Q: What does r2SCAN+rVV10 give for the Pt(001)/P4mm-BaTiO3(001)/Pt(001) junction in short circuit (13 cation planes thick, ending in BaO, fcc Pt strained to fit the film, abrupt single-domain model, planes counted from the interface that the polarization points away from) (remark: not checked against measurements)?
A: The mean cation Bader charge in cation plane 13 is 1.54 e.

Task: estimate the r2SCAN+rVV10 result for a metal–ferroelectric–metal stack (P4mm PbTiO3 (001) film, IrAl (001) electrodes with Ir termination, short-circuited) (17 cation-containing layers counted from one interface to the other in the polarization direction, TiO2 facing the electrodes, IrAl of CsCl type strained into registry with the film, atomically abrupt, monodomain) (remark: not checked against measurements; the electrode is strained by up to 8.3%).
Answer: mean cation Bader charge in cation plane 13 2.30 e, mean cation Bader charge in cation plane 14 1.43 e, mean cation Bader charge in cation plane 15 2.29 e, mean cation Bader charge in cation plane 16 1.43 e and mean cation Bader charge in cation plane 17 2.03 e

Task: estimate the r2SCAN+rVV10 result for the Pt(001)/P4mm-PbTiO3(001)/Pt(001) junction in short circuit (17 cation planes thick, ending in PbO, fcc Pt strained to fit the film, single domain, with Ba in place of all the outermost cations at its top interface, polarized away from the top interface, planes counted from the interface that the polarization points away from) (remark: not checked against measurements; an interface reacted).
Answer: mean cation Bader charge in cation plane 13 1.43 e, mean cation Bader charge in cation plane 14 2.29 e, mean cation Bader charge in cation plane 15 1.43 e, mean cation Bader charge in cation plane 16 2.29 e and mean cation Bader charge in cation plane 17 1.18 e

Q: What does r2SCAN+rVV10 give for the Pd(001)/P4mm-PbTiO3(001)/Pd(001) junction in short circuit (17 cation planes thick, ending in PbO, fcc Pd strained to fit the film, abrupt single-domain model, planes counted from the interface that the polarization points away from) (remark: not checked against measurements)?
A: The mean cation Bader charge in cation plane 13 is 1.43 e, the mean cation Bader charge in cation plane 14 is 2.30 e, the mean cation Bader charge in cation plane 15 is 1.43 e, the mean cation Bader charge in cation plane 16 is 2.29 e and the mean cation Bader charge in cation plane 17 is 1.13 e.